formula & case & method & remark & segregation energy from its most stable site in bulk Cu (negative if bound) [eV] \\
\hline
Ta diffusion along the Σ5(210)[001] STGB in fcc Cu & - & r²SCAN & this method missed its lab check & -0.55 \\
interphase-boundary diffusion of Au along coincidence-matched Cu(111)/N-terminated WC-prototype TaN(0001) & 4:3 lattice match, 30° rotation, strains of -0.6% and -0.6% in TaN & RPBE & the same calculation in r2SCAN missed its lab check; an idealized interface & -0.06 \\
O diffusion along the coincidence-site-lattice interface between Cu(111) and Ru(0001) & near-coincidence match 13:12, rotated through 16.1°, Ru layer strained in plane by -2.7% and -2.7% & GGA-PBEsol & the same calculation in r2SCAN missed its lab check; an idealized interface; metastable, as the host can rebuild around the defect & -0.91 \\